Simulation summary

compound, system, functional, remark, minimum Ti-W distance [angstrom], q_Bader(Ti solute) [e], normal expansion relative to the clean grain boundary [angstrom]
Ti at the coherent Σ3 (112)[1-10] twin STGB of W (bcc), "substitutional at W site, 1.36 solute atoms/nm²", r²SCAN, the solute's site lies off the boundary plane, 2.76, 1.30, 0.00